{"formula": "interstitial hydrogen near the interface between amorphous HfO₂ and the underlying amorphous In₃GaZn₂O₈", "case": "3.0 Å inside a-In₃GaZn₂O₈ from interface 1, coordinated by 1 O (q = +1) or by 1 Hf and 1 Zn (q = -1)", "xc": "DFT (r2SCAN)", "remark": "one site in one model; shallow levels aren't counted", "stable charge across the gap of amorphous In3GaZn2O8 [e]": 1}
{"formula": "In-site W near the a-Al₂O₃/a-In₃GaZn₂O₈ interface", "case": "0.3 Å into the a-In₃GaZn₂O₈ from interface 1", "xc": "HISS", "remark": "one site in one model; shallow levels aren't counted", "stable charge across the gap of amorphous In3GaZn2O8 [e]": 3}